Simulation summary

With r2SCAN with a full core hole, we obtain for an O atom (of a hydroxyl; neighbours Ga at 2.03 Å (which has 5 O), In at 2.26 Å (6 O), Zn at 2.38 Å (5 O); H at 0.968 Å; 0.97 Å from the defect) at interstitial H (charge +1; as a hydroxyl; nearest metals Ga at 2.5 Å, Zn at 2.7 Å, Zn at 2.7 Å, In at 2.8 Å and Zn at 2.8 Å) in melt-quenched amorphous InGaZnO4 (quench rate 3 K/ps) (1 eV broadening, energy scale calibrated to ZnO's measured peak) (remark: such values missed their lab check; a learned potential made the glass) an O K-edge onset energy (σ = 0.25 Mb) of 533.11 eV, an absorption-weighted mean photon energy ⟨E⟩ at the O K edge from 528 to 548 eV of 539.16 eV, an E_peak (O K-edge XAS, peak 1 of 3) of 535.2 eV, an O K-edge XAS peak position (peak 2 of 3) of 538.1 eV and an energy of the 3rd of 3 absorption maxima at the oxygen K edge of 543.4 eV.